tetragonal Ag5 Li4 [I4/mmm], in the unit cell of Ag5Cu4
functional: DFT (r2SCAN)
nearest-neighbor distance averaged over all atoms: 2.657 angstrom
average distance from the Li site to its first coordination shell: 2.711 angstrom

cubic Lu1 Mn6 Se8 [Fm-3m], -1% axial strain in the [111] direction
functional: DFT (r2SCAN)
remark: not the ground state
cell volume per atom: 31 Å³/atom